Calculated properties

At the r2SCAN+D3(BJ) level, a sheet of TaSn4S5Se5 (Cm) (1 layer) shows an average nearest-neighbor distance of 2.575 angstrom, a thickness between the outermost atoms of 3.496 angstrom, a lattice parameter along the a axis of 3.682 angstrom and a unit cell dimension b of 32.67 angstrom.

At the HSE06 hybrid DFT level, CaHfO3 (R-3) shows a lattice parameter along the a axis of 5.543 angstrom, a c-axis length of 15.27 angstrom, a density of 6.536 g/cm3, an average nearest-neighbor distance of 2.098 angstrom and a min. internuclear distance of 2.044 angstrom.

At the MACE-MPA-0 (machine-learned potential) level, Sc3SbSe2 (C2/c) shows an arithmetic mean of the Voigt and Reuss shear moduli of 41.27 GPa, a Young's modulus E in the Hill approximation of 102.8 GPa, an isotropic Poisson ratio (VRH) of 0.246, a v_L (polycrystal) of 4.861 km/s, a polycrystalline transverse sound velocity of 2.823 km/s and a Debye temperature from elastic constants of 332.1 K.

According to GAM, a neutral indium-site vacancy in Ba2OsInO6 (Fm-3m) (40-atom cell) (remark: not the ground state; doubtful: the moment doesn't fit the electron count, so bands are partly filled on this k-mesh) has a calculated largest E_g near the Fermi energy of 0.209 eV and a calculated gap between the highest occupied and lowest unoccupied levels of 0.000 eV.

At the r2SCAN meta-GGA level, F substituting for O (4-fold site) in KLaTi2O6 (C2/m) (1 in 18) shows a total spin moment m_s of the cell of 1 Bohr magnetons and a largest local magnetic moment (spin contribution) of 0.441 Bohr magnetons.

According to PBEsol+DMFT, Heusler Co2MnGa (Fm-3m) has a largest lasting magnetic moment of any d shell in the paramagnetic regime of 3.295 Bohr magnetons and a max. d-shell μ_inst of 3.507 Bohr magnetons.

According to HSE06 hybrid DFT, YRhAuAg (Pmmm) (remark: doubtful) has an average DOS within approximately ±0.4 eV of the Fermi level of 0.168 states/eV per atom.

According to DFT (PBEsol), V2PtNi8(100) (C2/m) (12.4 Å film) has a surface energy of 3.1 J/m².

At the r2SCAN+D4 level, indium replacing mercury (site 1 of 3) in Hg5O4Br2 (Ibam) (1 in 20) shows a substitutional energy of -2.6 eV.

At the HSE06 hybrid DFT level, a neutral manganese-site vacancy in Ca2MnSnSe4 (P2/m) (32-atom cell) (remark: doubtful: the moment doesn't fit the electron count, so bands are partly filled on this k-mesh) shows a calculated largest E_g near the Fermi energy of 1.776 eV, a calculated gap between the highest occupied and lowest unoccupied levels of 0.000 eV, a total spin moment m_s of the cell of 13.25 Bohr magnetons and a largest local magnetic moment (spin contribution) of 4.675 Bohr magnetons.

According to rVV10, aluminum replacing antimony in Sb2Se2Te (R-3m) (1 in 26) has a calculated largest E_g near the Fermi energy of 0.323 eV and a calculated gap between the highest occupied and lowest unoccupied levels of 0.323 eV.

At the DFT (PBEsol) level, SrCaAu2Sn2(11-20) (P-3m1) (7.2 Å film) shows an average DOS within approximately ±0.2 eV of the Fermi level of 0.556 states/eV per atom.